Computed values

ZrNiGe (space group Pnma) by DFT (PBE) => formation energy per atom -0.8 eV atom⁻¹
NaLiTa2Se6 (space group Cmmm) by r2SCAN meta-GGA => formation energy per atom -0.8 eV atom⁻¹